Simulation summary

Compound	System	Theory	Length of the longest W-C bond within the adsorbed species [angstrom]
W(CH3)6 on CH3-precovered (4.8 nm⁻²) Si-terminated tetragonal WSi2(112)	slab area 1.24 × 10⁻¹⁴ cm² per cell	rev-vdW-DF2	2.19